Calculated properties

Calculations on C4H6 (C2/m) (-0.75% biaxial strain in the (001) plane) with HSE06+D3(BJ) yield an effective mass of electrons of 0.66 m_e.
Calculations on calcium titanium bromide (CaTiBr5) (C2/c) with DFT-PBEsol yield a ΔEf of -1.6 eV atom⁻¹.
With DFT-r2SCAN, we obtain for Ga2BiO5 (C2/c) a D(E) averaged from about 0.4 eV below to about 0.4 eV above EF of 0.279 states/eV per atom.
Calculations on intermetallic Fe5Pt4Ni4 (I4/m) (at 2 GPa) with DFT-PBEsol yield a unit cell dimension a of 9.406 Å, a unit-cell parameter c of 3.606 Å, a density of 13.47 g/cm³, an avg. NN distance rNN of 2.520 Å, a d_min(Pt–first shell) of 2.526 Å and a maximum first-shell bond length around platinum of 2.723 Å.